DFT results

Q: What does r²SCAN's bands fitted to HSE06's (with spin-orbit coupling) give for LiInTeS in I2_12_12_1?
A: The Eg of the adopted band structure in HSE06 with spin-orbit interaction is 2.27 eV.

Task: estimate the r²SCAN's bands fitted to HSE06's (with spin-orbit coupling) result for ZnSiAs2 in P-4m2.
Answer: Eg of the adopted band structure in HSE06 with spin-orbit interaction 0.76 eV

Q: What does r²SCAN's bands fitted to HSE06's (with spin-orbit coupling) give for tristrontium aluminate in I4/mmm?
A: The Eg of the adopted band structure in HSE06 with spin-orbit interaction is 3.68 eV.

Task: estimate the r²SCAN's bands fitted to HSE06's (with spin-orbit coupling) result for Cu2CdGeSe3S in Cm.
Answer: Eg of the adopted band structure in HSE06 with spin-orbit interaction 0.97 eV

Task: estimate the r²SCAN's bands fitted to HSE06's (with spin-orbit coupling) result for NaZn2GaTe4 in I-42m.
Answer: Eg of the adopted band structure in HSE06 with spin-orbit interaction 1.63 eV

Task: estimate the r²SCAN's bands fitted to HSE06's (with spin-orbit coupling) result for mercury indium sulfide thiospinel.
Answer: Eg of the adopted band structure in HSE06 with spin-orbit interaction 1.50 eV

Task: estimate the r²SCAN's bands fitted to HSE06's (with spin-orbit coupling) result for Ba2AgScO4 in P4/mmm.
Answer: Eg of the adopted band structure in HSE06 with spin-orbit interaction 3.16 eV

Q: What does r²SCAN's bands fitted to HSE06's (with spin-orbit coupling) give for SrBiO2I in Cmcm?
A: The Eg of the adopted band structure in HSE06 with spin-orbit interaction is 3.65 eV.

Task: estimate the r²SCAN's bands fitted to HSE06's (with spin-orbit coupling) result for Zn3BeTe4 in I-42m (temperature: 900, bands: hse06, carriers: electrons, doping: 19).
Answer: Eg of the adopted band structure in HSE06 with spin-orbit interaction 2.49 eV

Q: What does r²SCAN's bands fitted to HSE06's (with spin-orbit coupling) give for Mg4CdSe5 in P3m1?
A: The Eg of the adopted band structure in HSE06 with spin-orbit interaction is 2.46 eV.

Q: What does r²SCAN's bands fitted to HSE06's (with spin-orbit coupling) give for BaBi2O4 in C2/m?
A: The Eg of the adopted band structure in HSE06 with spin-orbit interaction is 3.78 eV.

Q: What does r²SCAN's bands fitted to HSE06's (with spin-orbit coupling) give for ZnAlSbTe in R3m?
A: The Eg of the adopted band structure in HSE06 with spin-orbit interaction is 1.77 eV.